HSE gives interstitial H near the SiO$_2$/Si$_{0.75}$Ge$_{0.25}$(110) interface, with the Si$_{0.75}$Ge$_{0.25}$ strained to Si (host a-SiO$_2$, depth from interface 1: 1.3 Å, bonded neighbors: 1 O at q = +1, 1 Si at q = -1) (remark: one site in one model; shallow levels aren't counted; its rebonding leaves an atom further out short of a bond) a most stable defect charge state with the Fermi energy at the valence-band maximum of Si$_{0.75}$Ge$_{0.25}$ of 1 e and a stable charge q at the Si$_{0.75}$Ge$_{0.25}$ conduction-band edge Fermi level position of -1 e.